formula & symmetry & system & functional & remark & result \\
\hline
Cu4 Ni1 & I4/m & at the lattice parameters of TiCu$_{4}$ & r2SCAN+rVV10 & - & DOS near E$_{F}$ (about ±0.2 eV) 0.445 states/eV per atom \\
Ga2PbBr6 & R3 & -1.5% biaxial strain in the (0001) plane & r2SCAN+D3(BJ) & - & frequency of the lowest Γ-point optical mode (negative values denote imaginary frequencies) 25.91 cm^-1 \\
Al2 As3 Ga2 P1 & Fmm2 & - & r2SCAN meta-GGA & - & static relative permittivity 11.4 \\
Ba3 Cd1 Rh6 Zn2 & C2/m & - & r2SCAN meta-GGA & - & V/N 24.2 Å³/atom \\
Mg2CdTeO6 & R3 & - & GGA-PBEsol & - & bulk elastic modulus 135 GPa \\
KGaF3 & P-1 & - & PET-MAD-S 1.6 (machine-learned potential) & - & formation energy per atom -2.81 eV per atom \\
RuPt & P4/mmm & - & AM05 & - & DOS near E$_{F}$ (about ±0.2 eV) 1.350 states/eV per atom; average v$_{F}$ 4.945 10⁵ m/s \\
Ba2 I2 Te1 & R$\bar{3}$m & - & r2SCAN+rVV10 & without LO-TO splitting & ω$_{max}$(Γ) 121 cm^-1 \\
K1 Na1 P2 Zn2 & P$\bar{3}$m1 & - & GGA-PBEsol & - & frequency of the lowest Γ-point optical mode (negative values denote imaginary frequencies) 62.51 cm^-1 \\
Cd2 Cs1 P2 Rb1 & P4mm & under biaxial strain of +1.6% in the (001) plane & r2SCAN+D4+SOC & - & calculated energy gap 0.68 eV \\
ordered Na$_{0.5}$Li$_{1.5}$Te & P$\bar{4}$m2 & - & HSE06 hybrid DFT & - & calculated smallest direct gap 3.367 eV \\
Cu1 Fe1 Pd2 & P4/mmm & - & TM & - & magnetic moment 0.89 μB per atom \\